{"formula": "LT-TiPtGe(100)", "xc": "r²SCAN", "remark": "on (100), C next to Pt and Ti, H to Pt", "r2SCAN activation energy for dissociation of adsorbed CH4 [eV]": 0.91, "kinetic barrier to dissociative adsorption of CH4 gas with the r2SCAN meta-GGA [eV]": 0.766, "energy of the CH4 dissociation transition state with the r2SCAN functional [eV]": 0.77}
{"formula": "Lu2ZrO5", "sg": "P1, triclinic", "xc": "G0W0 with spin-orbit coupling", "calculated electronic band gap [eV]": 5.33}